Computed values

We ran r2SCAN on an O atom (bonded to 1 In and 2 Zn; 2.02 Å from the defect) at interstitial H (charge -1; as a hydroxyl; nearest metals Zn at 2.4 Å, Zn at 2.5 Å, Zn at 2.6 Å, Zn at 2.8 Å and In at 3.3 Å) in amorphous In-Zn-O with In:Zn = 1:1 (remark: not checked against measurements; a learned potential made the glass; it may ionize in a larger cell; metals trap two of the electrons, and in HSE06 such forms are almost never as stable as charge +1; without the cell's charged background, about 0.2 eV higher per unit of positive charge; with the core hole its sign may differ) and found that its initial-state O 1s core-level shift (CLS) from the mean O binding energy in the defect-free film is 0.21 eV and its O 1s binding energy shift without final-state effects, relative to the same atom in the absence of the defect is 0.25 eV. We ran r2SCAN on an O atom (bonded to 1 In and 3 Ga; 3.11 Å from the defect) at interstitial H (charge -1; as a hydroxyl; nearest metals Ga at 2.5 Å, Ga at 2.6 Å, In at 2.8 Å, In at 3.0 Å and In at 3.1 Å) in amorphous In-Ga-O with In:Ga = 1:2 (remark: not checked against measurements; a learned potential made the glass; metals trap two of the electrons, and in HSE06 such forms are almost never as stable as charge +1; includes a lasting rearrangement of the glass; without the cell's charged background, about 0.2 eV higher per unit of positive charge; with the core hole its sign may differ) and found that its initial-state O 1s core-level shift (CLS) from the mean O binding energy in the defect-free film is 0.04 eV and its O 1s binding energy shift without final-state effects, relative to the same atom in the absence of the defect is 0.10 eV. We ran r2SCAN on an O atom (bonded to 2 Ga; to 1 In and 2 Ga without the defect; 1.87 Å from the defect) at an O vacancy with one H 4.3 Å away (charge -1; as H on metal; the missing O was bonded to 1 In and 2 Ga; the metals nearest to the vacant site are Ga at 1.6 Å, Ga at 1.7 Å, In at 1.8 Å, Ga at 2.7 Å and Ga at 4.2 Å) in amorphous In-Ga oxide (In:Ga = 1:1) (remark: not checked against measurements; a learned potential made the glass; metals trap two of the electrons, and in HSE06 such forms are almost never as stable as charge +1; without the cell's charged background, about 0.2 eV higher per unit of positive charge; with the core hole its sign may differ) and found that its initial-state O 1s core-level shift (CLS) from the mean O binding energy in the defect-free film is -0.41 eV and its O 1s binding energy shift without final-state effects, relative to the same atom in the absence of the defect is -0.06 eV. When an O atom (bonded to 2 Ga and 1 Zn; 3.70 Å from the defect) at interstitial H (charge +1; as a hydroxyl; nearest metals Ga at 2.4 Å, Zn at 2.5 Å, Zn at 2.5 Å, Ga at 2.6 Å and Ga at 2.8 Å) in amorphous Ga-Zn-O with Ga:Zn = 5:1 is calculated with r2SCAN (remark: not checked against measurements; a learned potential made the glass; without the cell's charged background, about 0.2 eV higher per unit of positive charge; with the core hole its sign may differ), the initial-state O 1s core-level shift (CLS) from the mean O binding energy in the defect-free film is 0.34 eV and the O 1s binding energy shift without final-state effects, relative to the same atom in the absence of the defect is 0.19 eV. When an O atom (bonded to 1 In and 3 Ga; to 1 In and 2 Ga without the defect; 3.98 Å from the defect) at interstitial H (charge -1; as a hydroxyl; nearest metals Ga at 2.6 Å, In at 2.7 Å, Ga at 2.8 Å, Ga at 2.9 Å and Ga at 3.2 Å) in amorphous In-Ga oxide (In:Ga = 1:5) is calculated with r2SCAN (remark: not checked against measurements; a learned potential made the glass; metals trap two of the electrons, and in HSE06 such forms are almost never as stable as charge +1; includes a lasting rearrangement of the glass; without the cell's charged background, about 0.2 eV higher per unit of positive charge; with the core hole its sign may differ), the initial-state O 1s core-level shift (CLS) from the mean O binding energy in the defect-free film is 0.12 eV and the O 1s binding energy shift without final-state effects, relative to the same atom in the absence of the defect is 0.17 eV. When an O atom (bonded to 4 Zn; 2.77 Å from the defect) at interstitial H (charge -1; as a hydroxyl; nearest metals Zn at 2.4 Å, Zn at 2.5 Å, Zn at 2.6 Å, Zn at 2.6 Å and Zn at 2.8 Å) in amorphous Ga-Zn oxide (Ga:Zn = 1:5) is calculated with r2SCAN (remark: not checked against measurements; a learned potential made the glass; it may ionize in a larger cell; metals trap two of the electrons, and in HSE06 such forms are almost never as stable as charge +1; includes a lasting rearrangement of the glass; without the cell's charged background, about 0.2 eV higher per unit of positive charge; with the core hole its sign may differ), the initial-state O 1s core-level shift (CLS) from the mean O binding energy in the defect-free film is -0.13 eV and the O 1s binding energy shift without final-state effects, relative to the same atom in the absence of the defect is -0.13 eV. When an O atom (bonded to 1 In, 2 Ga and 1 Zn; 2.41 Å from the defect) at an O vacancy holding one H (charge +1; as H on metal; the missing O was bonded to 1 In, 1 Ga and 1 Zn; nearest metals Ga at 2.1 Å, Zn at 2.1 Å, In at 2.7 Å, Ga at 2.7 Å and Zn at 3.1 Å) in amorphous In-Ga-Zn-O (In:Ga:Zn = 1:4:1) is calculated with r2SCAN (remark: not checked against measurements; a learned potential made the glass; without the cell's charged background, about 0.2 eV higher per unit of positive charge; with the core hole its sign may differ), the initial-state O 1s core-level shift (CLS) from the mean O binding energy in the defect-free film is 0.24 eV and the O 1s binding energy shift without final-state effects, relative to the same atom in the absence of the defect is 0.28 eV. When an O atom (bonded to 1 In and 2 Ga; 2.94 Å from the defect) at an O vacancy holding two H (charge +2; as one H on metal and a hydroxyl; the missing O was bonded to 1 In and 2 Ga; nearest metals Ga at 1.9 Å, In at 2.1 Å, Ga at 2.5 Å, In at 3.1 Å and Ga at 3.5 Å) in amorphous In-Ga-Zn-O (In:Ga:Zn = 2:3:1) is calculated with r2SCAN (remark: not checked against measurements; a learned potential made the glass; without the cell's charged background, about 0.2 eV higher per unit of positive charge; with the core hole its sign may differ), the initial-state O 1s core-level shift (CLS) from the mean O binding energy in the defect-free film is 0.13 eV and the O 1s binding energy shift without final-state effects, relative to the same atom in the absence of the defect is 0.24 eV. We ran r2SCAN on an O atom (bonded to 2 Ga and 1 Zn; 3.52 Å from the defect) at an O vacancy (charge +2; the missing O was bonded to 2 Ga and 1 Zn; nearest metals Zn at 2.6 Å, Ga at 2.9 Å, Ga at 3.0 Å, Zn at 3.1 Å and Zn at 3.2 Å) in amorphous In-Ga-Zn oxide (In:Ga:Zn = 1:1:2) (remark: not checked against measurements; a learned potential made the glass; includes a lasting rearrangement of the glass; without the cell's charged background, about 0.2 eV higher per unit of positive charge; with the core hole its sign may differ) and found that its initial-state O 1s core-level shift (CLS) from the mean O binding energy in the defect-free film is 0.02 eV and its O 1s binding energy shift without final-state effects, relative to the same atom in the absence of the defect is 0.22 eV. When an O atom (bonded to 3 In and 1 Ga; 3.76 Å from the defect) at an O vacancy holding two H (charge 0; as two H on metals; the missing O was bonded to 2 Ga and 1 Zn; nearest metals Ga at 1.6 Å, Ga at 2.1 Å, Zn at 2.1 Å, Ga at 3.2 Å and In at 3.5 Å) in amorphous In-Ga-Zn-O (In:Ga:Zn = 10:1:1) is calculated with r2SCAN (remark: not checked against measurements; a learned potential made the glass; includes a lasting rearrangement of the glass; with the core hole its sign may differ), the initial-state O 1s core-level shift (CLS) from the mean O binding energy in the defect-free film is 0.08 eV and the O 1s binding energy shift without final-state effects, relative to the same atom in the absence of the defect is -0.05 eV. When an O atom (bonded to 3 In and 1 Ga; 2.53 Å from the defect) at an O vacancy holding one H (charge +1; as H on metal; the missing O was bonded to 2 In, 1 Ga and 1 Zn; nearest metals Ga at 1.6 Å, Zn at 2.1 Å, In at 2.4 Å, In at 2.5 Å and Ga at 3.2 Å) in amorphous In-Ga-Zn-O (In:Ga:Zn = 4:1:1) is calculated with r2SCAN (remark: not checked against measurements; a learned potential made the glass; without the cell's charged background, about 0.2 eV higher per unit of positive charge; with the core hole its sign may differ), the initial-state O 1s core-level shift (CLS) from the mean O binding energy in the defect-free film is 0.33 eV and the O 1s binding energy shift without final-state effects, relative to the same atom in the absence of the defect is 0.07 eV. When an O atom (bonded to 2 In, 1 Ga and 1 Zn; to 1 In, 1 Ga and 1 Zn without the defect; 3.09 Å from the defect) at an O vacancy (charge 0; the missing O was bonded to 2 In and 1 Ga; nearest metals Ga at 1.4 Å, In at 2.0 Å, In at 2.0 Å, Ga at 3.1 Å and Zn at 3.1 Å) in amorphous InGaZnO4 of low density (4.75 g/cm³) is calculated with r2SCAN (remark: not checked against measurements; a learned potential made the glass; with the core hole its sign may differ), the initial-state O 1s core-level shift (CLS) from the mean O binding energy in the defect-free film is -0.37 eV and the O 1s binding energy shift without final-state effects, relative to the same atom in the absence of the defect is -0.38 eV. When an O atom (bonded to 2 In and 2 Zn; to 1 In and 3 Zn without the defect; 2.56 Å from the defect) at interstitial H (charge +1; as a hydroxyl; nearest metals Zn at 2.3 Å, Zn at 2.4 Å, Zn at 2.5 Å, In at 2.6 Å and Zn at 2.7 Å) in amorphous In-Zn oxide (In:Zn = 1:2) is calculated with r2SCAN (remark: not checked against measurements; a learned potential made the glass; includes a lasting rearrangement of the glass; without the cell's charged background, about 0.2 eV higher per unit of positive charge; with the core hole its sign may differ), the initial-state O 1s core-level shift (CLS) from the mean O binding energy in the defect-free film is 0.05 eV and the O 1s binding energy shift without final-state effects, relative to the same atom in the absence of the defect is 0.09 eV. When an O atom (bonded to 2 In and 2 Zn; 3.68 Å from the defect) at an O vacancy holding one H (charge +1; as H on metal; the missing O was bonded to 1 In, 1 Ga and 1 Zn; nearest metals Ga at 1.8 Å, Zn at 2.3 Å, In at 2.6 Å, Ga at 3.2 Å and Zn at 3.3 Å) in amorphous In-Ga-Zn-O (In:Ga:Zn = 1:2:1) is calculated with r2SCAN (remark: not checked against measurements; a learned potential made the glass; without the cell's charged background, about 0.2 eV higher per unit of positive charge; with the core hole its sign may differ), the initial-state O 1s core-level shift (CLS) from the mean O binding energy in the defect-free film is -0.15 eV and the O 1s binding energy shift without final-state effects, relative to the same atom in the absence of the defect is -0.03 eV. We ran r2SCAN on an O atom (bonded to 3 In and 1 Zn; 3.92 Å from the defect) at an O vacancy (charge +2; the missing O was bonded to 3 In; nearest metals In at 2.3 Å, In at 2.5 Å, In at 3.2 Å, In at 3.6 Å and In at 3.7 Å) in amorphous In-Zn-O with In:Zn = 5:1 (remark: not checked against measurements; a learned potential made the glass; includes a lasting rearrangement of the glass; without the cell's charged background, about 0.2 eV higher per unit of positive charge; with the core hole its sign may differ) and found that its initial-state O 1s core-level shift (CLS) from the mean O binding energy in the defect-free film is -0.44 eV and its O 1s binding energy shift without final-state effects, relative to the same atom in the absence of the defect is 0.24 eV. We ran r2SCAN on an O atom (bonded to 1 In, 1 Ga and 2 Zn; 3.52 Å from the defect) (the lower in shift of 2 such) at interstitial H (charge +1; as a hydroxyl; nearest metals Ga at 2.4 Å, Ga at 2.5 Å, Zn at 2.8 Å, In at 3.4 Å and Zn at 3.5 Å) in amorphous In-Ga-Zn-O (In:Ga:Zn = 1:3:6) (remark: not checked against measurements; a learned potential made the glass; without the cell's charged background, about 0.2 eV higher per unit of positive charge; with the core hole its sign may differ) and found that its initial-state O 1s core-level shift (CLS) from the mean O binding energy in the defect-free film is -0.15 eV and its O 1s binding energy shift without final-state effects, relative to the same atom in the absence of the defect is 0.05 eV. When an O atom (bonded to 2 In and 1 Ga; 2.67 Å from the defect) at an O vacancy with one H 3.6 Å away (charge -1; as H on metal; the missing O was bonded to 3 In and 1 Ga; the metals nearest to the vacant site are Ga at 1.3 Å, In at 1.7 Å, In at 2.6 Å, In at 2.6 Å and In at 3.7 Å) in amorphous In-Ga-O with In:Ga = 3:1 is calculated with r2SCAN (remark: not checked against measurements; a learned potential made the glass; metals trap two of the electrons, and in HSE06 such forms are almost never as stable as charge +1; without the cell's charged background, about 0.2 eV higher per unit of positive charge; with the core hole its sign may differ), the initial-state O 1s core-level shift (CLS) from the mean O binding energy in the defect-free film is 0.10 eV and the O 1s binding energy shift without final-state effects, relative to the same atom in the absence of the defect is 0.11 eV. We ran r2SCAN on an O atom (bonded to 4 In; 3.19 Å from the defect) at an O vacancy (charge 0; the missing O was bonded to 2 In, 1 Ga and 1 Zn; nearest metals Ga at 1.4 Å, In at 2.0 Å, In at 2.2 Å, Zn at 2.6 Å and Ga at 3.2 Å) in amorphous In-Ga-Zn-O (In:Ga:Zn = 3:1:1) (remark: not checked against measurements; a learned potential made the glass; it may ionize in a larger cell; with the core hole its sign may differ) and found that its initial-state O 1s core-level shift (CLS) from the mean O binding energy in the defect-free film is -0.32 eV and its O 1s binding energy shift without final-state effects, relative to the same atom in the absence of the defect is 0.01 eV. We ran r2SCAN on an O atom (bonded to 2 In and 2 Ga; 2.51 Å from the defect) at interstitial H (charge +1; as a hydroxyl; nearest metals Ga at 2.4 Å, Ga at 2.4 Å, Ga at 2.4 Å, In at 2.8 Å and In at 2.9 Å) in amorphous In-Ga-O with In:Ga = 2:1 (remark: not checked against measurements; a learned potential made the glass; without the cell's charged background, about 0.2 eV higher per unit of positive charge; with the core hole its sign may differ) and found that its initial-state O 1s core-level shift (CLS) from the mean O binding energy in the defect-free film is 0.69 eV and its O 1s binding energy shift without final-state effects, relative to the same atom in the absence of the defect is 0.31 eV. When an O atom (bonded to 3 Ga; 3.76 Å from the defect) (the higher in shift of 2 such) at interstitial H (charge +1; as a hydroxyl; nearest metals Ga at 2.4 Å, Ga at 2.4 Å, Ga at 2.6 Å, Ga at 2.7 Å and Ga at 3.4 Å) in amorphous Ga2O3 is calculated with r2SCAN (remark: not checked against measurements; a learned potential made the glass; without the cell's charged background, about 0.2 eV higher per unit of positive charge; with the core hole its sign may differ), the initial-state O 1s core-level shift (CLS) from the mean O binding energy in the defect-free film is -0.10 eV and the O 1s binding energy shift without final-state effects, relative to the same atom in the absence of the defect is 0.08 eV. When an O atom (bonded to 3 Ga; 2.70 Å from the defect) at interstitial H (charge -1; as H on metal; nearest metals Ga at 1.6 Å, Zn at 1.8 Å, Ga at 3.0 Å, Ga at 3.1 Å and Ga at 3.2 Å) in amorphous Ga-Zn-O with Ga:Zn = 2:1 is calculated with r2SCAN (remark: not checked against measurements; a learned potential made the glass; usually not the lowest form at this charge; includes a lasting rearrangement of the glass; without the cell's charged background, about 0.2 eV higher per unit of positive charge; with the core hole its sign may differ), the initial-state O 1s core-level shift (CLS) from the mean O binding energy in the defect-free film is 0.51 eV and the O 1s binding energy shift without final-state effects, relative to the same atom in the absence of the defect is 0.36 eV. We ran r2SCAN on an O atom (bonded to 2 In and 1 Ga; 3.19 Å from the defect) at an O vacancy (charge +2; the missing O was bonded to 2 In, 1 Ga and 1 Zn; nearest metals Zn at 2.2 Å, In at 2.3 Å, In at 2.3 Å, Ga at 2.9 Å and Ga at 3.2 Å) in amorphous In-Ga-Zn-O (In:Ga:Zn = 1:3:2) (remark: not checked against measurements; a learned potential made the glass; without the cell's charged background, about 0.2 eV higher per unit of positive charge; with the core hole its sign may differ) and found that its initial-state O 1s core-level shift (CLS) from the mean O binding energy in the defect-free film is 0.20 eV and its O 1s binding energy shift without final-state effects, relative to the same atom in the absence of the defect is 0.19 eV. When an O atom (bonded to 4 Zn; 3.70 Å from the defect) at an O vacancy holding one H (charge -1; as H on metal; the missing O was bonded to 2 In and 2 Zn; nearest metals Zn at 2.1 Å, In at 2.2 Å, In at 2.3 Å, Zn at 2.8 Å and Zn at 3.0 Å) in amorphous In-Zn-O with In:Zn = 1:3 is calculated with r2SCAN (remark: not checked against measurements; a learned potential made the glass; it may ionize in a larger cell; metals trap two of the electrons, and in HSE06 such forms are almost never as stable as charge +1; without the cell's charged background, about 0.2 eV higher per unit of positive charge; with the core hole its sign may differ), the initial-state O 1s core-level shift (CLS) from the mean O binding energy in the defect-free film is 0.00 eV and the O 1s binding energy shift without final-state effects, relative to the same atom in the absence of the defect is 0.04 eV. When an O atom (bonded to 2 In and 2 Zn; 3.70 Å from the defect) at an O vacancy (charge +2; the missing O was bonded to 2 In and 2 Zn; nearest metals Zn at 2.3 Å, Zn at 2.4 Å, In at 2.4 Å, In at 2.7 Å and Zn at 2.9 Å) in amorphous In-Zn-O with In:Zn = 1:5 is calculated with r2SCAN (remark: not checked against measurements; a learned potential made the glass; without the cell's charged background, about 0.2 eV higher per unit of positive charge; with the core hole its sign may differ), the initial-state O 1s core-level shift (CLS) from the mean O binding energy in the defect-free film is -0.22 eV and the O 1s binding energy shift without final-state effects, relative to the same atom in the absence of the defect is 0.11 eV. We ran r2SCAN on an O atom (bonded to 2 In and 2 Zn; 2.82 Å from the defect) at an O vacancy holding two H (charge +2; as one H on metal and a hydroxyl; the missing O was bonded to 4 In; nearest metals In at 2.2 Å, In at 2.2 Å, In at 2.5 Å, Zn at 3.0 Å and In at 3.1 Å) in amorphous In-Ga-Zn-O (In:Ga:Zn = 2:1:3) (remark: not checked against measurements; a learned potential made the glass; includes a lasting rearrangement of the glass; without the cell's charged background, about 0.2 eV higher per unit of positive charge; with the core hole its sign may differ) and found that its initial-state O 1s core-level shift (CLS) from the mean O binding energy in the defect-free film is -0.06 eV and its O 1s binding energy shift without final-state effects, relative to the same atom in the absence of the defect is -0.03 eV. When the model's only O atom bonded to two Hf in the amorphous HfO2 in a stack of amorphous HfO2 between TiN(111) electrodes with 5.2 more O per nm² is calculated with PBEsol on r2SCAN geometries (remark: atoms' shifts narrowly missed their lab check; one small model of the interface; the stack has a lower, rebuilt form; the shift's zero is unsure by a few tenths of an eV), the initial-state O 1s binding-energy shift (relative to the mean line 3 to 5.5 Å from the metal in the amorphous HfO2) is -0.65 eV. When an O atom (bonded to 3 In and 1 Zn; 3.97 Å from the defect) at interstitial H (charge -1; as H on metal; nearest metals In at 1.9 Å, In at 1.9 Å, In at 2.5 Å, In at 3.1 Å and In at 3.4 Å) in amorphous In-Zn-O with In:Zn = 2:1 is calculated with r2SCAN (remark: not checked against measurements; a learned potential made the glass; the structure isn't a minimum in HSE06; usually not the lowest form at this charge; includes a lasting rearrangement of the glass; without the cell's charged background, about 0.2 eV higher per unit of positive charge; with the core hole its sign may differ), the initial-state O 1s core-level shift (CLS) from the mean O binding energy in the defect-free film is -0.33 eV and the O 1s binding energy shift without final-state effects, relative to the same atom in the absence of the defect is 0.05 eV.